DFT results

formula & space group & system & functional & remark & D(E) averaged from about 0.4 eV below to about 0.4 eV above E$_F$ [states/eV per atom] \\
\hline
hexagonal ZrO & - & Zn$_{\mathrm{Zr}}$ center (6-fold site), 1-in-18 replacement & PBEsol & - & 0.231 \\
Pt$_3$Pd$_3$GeSi$_2$ & P3, #143 & neutral V$_{\mathrm{Pt}}$ center, 27-atom supercell & HISS & - & 0.170 \\
Ti2Pt2SSe7 & P3m1 & - & HSE03 & doubtful: the average over energy may be far from the value at the Fermi level itself, and can even change the other way & 0.209 \\
Co$_6$GaAl$_5$ & Cmmm, #65 & - & r²SCAN-L & doubtful: the average over energy may be far from the value at the Fermi level itself, and can even change the other way & 0.513 \\